Task: estimate the r²SCAN result for a Si dangling bond backed by two O and one Si near the SiO$_{2}$/Si(111) interface (1.4 Å into the amorphous SiO2 from interface 1, total charge -1, reaction: Si-H + H in a bond of the channel → bare Si + H2) (remark: one path at one site in one model; the bonds that change differ from those named; a lower spin state wasn't relaxed; only H's modes are counted; the same calculation in HSE06 missed its lab check).
Answer: zero-point correction to the forward barrier (with hydrogen) -0.114 eV, zero-point correction to the forward barrier (with deuterium) -0.081 eV, zero-point correction to the reverse barrier (with hydrogen) -0.028 eV, zero-point correction to the reverse barrier (with deuterium) -0.020 eV, zero-point correction to the reaction energy (with hydrogen) -0.087 eV and zero-point correction to the reaction energy (with deuterium) -0.061 eV